When Au replacing Cu in Ag3CuF8 [R-3m] (1 in 4) is calculated with HSE06 (remark: doubtful: it includes the strain energy of another functional's geometry), the energy of substitution is 2.8 eV.
When As replacing Si in Si2Ti2V [P4/mbm] (1 in 12) is calculated with PET-OMat-S (machine-learned potential), the energy of substitution is -0.1 eV.
We ran SevenNet-0 (machine-learned potential) on C replacing O in ilmenite-type MgO3Si (1 in 42) (remark: doubtful: the cell isn't fully relaxed) and found that its energy of substitution is 7.8 eV.
We ran r2SCAN+SOC on Nb on a lattice site in hcp Ag [P63/mmc] (1 in 36) and found that its energy of substitution is 2.0 eV.